Simulation summary

[DFT (r2SCAN)] Co4MnSe4 (space group #160): calculated density = 5.58 g/cm3, formation energy with respect to competing phases = 160 meV per atom, E_coh = 3.83 eV/atom, electronic density of states at the Fermi level N(E_F) = 0.31 per eV per atom
[DFT (r2SCAN)] Na2PdH4 (space group I4/mmm): calculated density = 2.87 g/cm3, formation energy with respect to competing phases = -20 meV per atom, E_coh = 2.54 eV/atom
[DFT (r2SCAN)] K2InBi (space group #73): calculated density = 4.19 g/cm3, E_coh = 1.98 eV/atom
[DFT (r2SCAN)] TlOs3O9 (space group #183): calculated density = 8.90 g/cm3, formation energy with respect to competing phases = -4 meV per atom, E_coh = 5.11 eV/atom, electronic density of states at the Fermi level N(E_F) = 0.38 per eV per atom
[DFT (r2SCAN)] TaNiP (space group #62): calculated density = 11.76 g/cm3, formation energy with respect to competing phases = 0 meV per atom, E_coh = 6.14 eV/atom, electronic density of states at the Fermi level N(E_F) = 0.13 per eV per atom
[r²SCAN+U] HeCoF3 (space group #88): calculated density = 2.95 g/cm3, formation energy with respect to competing phases = 30 meV per atom
[DFT (PBE)] pyrite-type IrS2: calculated density = 8.99 g/cm3, formation energy with respect to competing phases = 112 meV per atom, E_coh = 4.78 eV/atom, electronic density of states at the Fermi level N(E_F) = 0.93 per eV per atom; vs experiment: IrS2 (Pnma): density 8.43 g/cm³ (298 K), cohesive energy 4.77 eV per atom
[DFT (r2SCAN)] Ti2Mn2AlC3 (space group #194): calculated density = 5.17 g/cm3, formation energy with respect to competing phases = 0 meV per atom, E_coh = 5.87 eV/atom, electronic density of states at the Fermi level N(E_F) = 0.25 per eV per atom
[r²SCAN+rVV10] BaMnSiTe4 (space group I-4): calculated density = 4.94 g/cm3, E_coh = 3.74 eV/atom
[DFT (r2SCAN)] CaVHO2 (space group #123): calculated density = 3.93 g/cm3, formation energy with respect to competing phases = -5 meV per atom, E_coh = 5.21 eV/atom
[DFT (PBE)] Cs3Cd2Cl7 (space group I4/mmm): calculated density = 3.64 g/cm3, formation energy with respect to competing phases = 4 meV per atom, E_coh = 2.76 eV/atom
[r²SCAN+rVV10] MgH5AsO6 (space group P1): calculated density = 3.42 g/cm3, E_coh = 4.06 eV/atom